1. Si(CH3)4 + SiH2Cl2 → SiCl(CH3)3 + SiH2ClCH3 (gas-phase ligand exchange): r²SCAN-D4//ωB97X-D3(BJ) (remark: not checked against measurements) enthalpy of reaction at 298 K -26.9 kJ mol⁻¹
2. gas-phase reaction cyclo[C(CH(CH3)2)CH2CH2CH(CH3)CH2CH] → cyclo[C(C(CH2)(CH3))CH2CH2CH(CH3)CH2CH] + H2: PBE0-D3(BJ) (remark: not checked against measurements) reaction enthalpy at 298 K 118.6 kJ mol⁻¹, ΔrS at 298 K, 1 bar 118 J/(mol K)
3. gas-phase reaction Al(C2H5)2Br → Al(C2H5) + CH3CH2Br: optB88-vdW//PBE0-D3(BJ) (remark: not checked against measurements) reaction enthalpy at 298 K 299.8 kJ mol⁻¹
4. the gas-phase reaction WOBr4 + SiH4 → W(O)HBr3 + SiH3Br: ωB97M-V//PBE0-D3(BJ) in PySCF (remark: not checked against measurements) reaction enthalpy at 298 K -21.0 kJ mol⁻¹
5. gas-phase reaction IrCl3 + NH3 → IrCl2(NH2) + HCl: ωB97M-V//PBE0-D3(BJ) in PySCF (remark: not checked against measurements; unsure, as CCSD(T) disagrees) reaction enthalpy at 298 K -6.8 kJ mol⁻¹
6. gas-phase reaction CH2CCHCCH → CHCCHCCH + H: CCSD(T)//PBE0-D3(BJ) (remark: not checked against measurements) reaction enthalpy at 298 K 357.5 kJ mol⁻¹
7. the gas-phase reaction HN(CH3)2 + cyclo[NHSiH2NHSiH2] → CH3N(CH3)SiH2NHSiH2NH2, second reactant: a molecular model of a silazane ring of two Si; surface modeled: silicon nitride: r²SCAN-D4//ωB97X-D3(BJ) (remark: not checked against measurements; a structure keeps a stray imaginary mode) enthalpy of reaction at 298 K -96.4 kJ mol⁻¹
8. the gas-phase reaction CHCOH → CHCO + H: ωB97M-V//PBE0-D3(BJ) reaction enthalpy at 298 K 293.7 kJ mol⁻¹
9. the gas-phase reaction AlH2(NiPr2) → AlH2(NHiPr) + propene: r²SCAN-D4//PBE0-D3(BJ) (remark: not checked against measurements) reaction enthalpy at 298 K 59.7 kJ mol⁻¹
10. gas-phase ligand exchange Ni(acac)2 + BH3 → NiH(acac) + BH2OC(CH3)(CHC(CH3)(O)), acac: acetylacetonate: PBE0-D3(BJ)//ωB97X-D3(BJ) (remark: not checked against measurements; a ground state's spin is unsure) enthalpy of reaction at 298 K -12.9 kJ mol⁻¹
11. gas-phase reaction Hf(CH3)2Cp2 + SiH3OH → Hf(OSiH3)(CH3)2Cp + CpH, second reactant: a molecular model of a lone silanol, in its smallest model; surface modeled: silica: r²SCAN-D4//ωB97X-D3(BJ) (remark: not checked against measurements) enthalpy of reaction at 298 K -13.6 kJ mol⁻¹
12. the gas-phase protolysis Al(CH3)3 + HI → Al(CH3)2I + CH4: PW6B95-D3(BJ)//ωB97X-D3(BJ) enthalpy of reaction at 298 K -165.1 kJ mol⁻¹
13. the gas-phase reaction Ta(iPr)Cl4 → TaHCl4 + propene: PBE0-D3(BJ) (remark: not checked against measurements) reaction enthalpy at 298 K 118.4 kJ mol⁻¹, molar reaction entropy Δ_rS_m at 298 K and 1 bar 166 J/(mol K)
14. the gas-phase ligand exchange Ti(CH3)Cl3 + BH3 → TiHCl3 + BH2CH3: PBE0-D3(BJ)//ωB97X-D3(BJ) (remark: not checked against measurements) enthalpy of reaction at 298 K 3.7 kJ mol⁻¹
15. gas-phase reaction TiCp2Cl2 + HF → TiCp2FCl + HCl: ωB97M(2)//PBE0-D3(BJ) (remark: not checked against measurements) reaction enthalpy at 298 K -2.8 kJ mol⁻¹
16. the gas-phase ligand exchange TiBr4 + Zn(C2H5)2 → Ti(C2H5)Br3 + Zn(C2H5)Br: r²SCAN-D4//ωB97X-D3(BJ) (remark: not checked against measurements) enthalpy of reaction at 298 K -21.4 kJ mol⁻¹